Simulation summary

Compound & Symmetry & Functional & Remark & Bulk modulus [GPa] \\
\hline
orthorhombic ordered In$_{0.2}$Ga$_{0.8}$Sb & Imm2, #44 & PET-OMat-S (machine-learned potential) & - & 41 \\
tetragonal RuZn$_2$ & P4/mmm, #123 & HSE & - & 118 \\
orthorhombic Sr$_2$Au$_3$Ga & Pmm2, #25 & GGA-PBEsol & - & 57 \\
trigonal YAlN$_2$ & P3m1, #156 & PET-OMat-S (machine-learned potential) & - & 129 \\
hexagonal SrCaOTe & P6$_3$mc, #186 & SevenNet-l3i5 (machine-learned potential) & - & 41 \\
ZnSn2 & C2/m & GGA-PBEsol & - & 56 \\
orthorhombic ordered Cd$_{0.25}$Mg$_{0.75}$O & Cmmm, #65 & BEEF-vdW & - & 139 \\
orthorhombic BaZn$_2$O$_3$ & Immm, #71 & rigid-ion Morse (force field) & doubtful: it relaxed to a cell whose proportions differ from the given one's by over 8% & 122 \\
Cu2Hg2Sc2TeS5 & P1 & GGA-PBEsol & - & 63 \\
tetragonal PtNi$_2$Al & I-4m2, #119 & MACE-MPA-0 (machine-learned potential) & - & 196 \\
tetragonal Sr$_4$SnTe$_5$ & I4/mmm, #139 & MACE-MPA-0 (machine-learned potential) & - & 36 \\
BaPdH6 & R-3m & PET-MAD-S 1.6 (machine-learned potential) & - & 31 \\
rhombohedral SrCu$_2$Al & R-3m, #166 & HSE & - & 52 \\
cubic LiHfPdAl & F-43m, #216 & GGA-PBEsol & - & 128 \\
tetragonal SrMg$_2$Cu$_2$ & I4/mmm, #139 & GGA-PBEsol & - & 47 \\
tetragonal Cs$_4$TlCl$_5$ & I4, #79 & DFT-LDA & - & 20 \\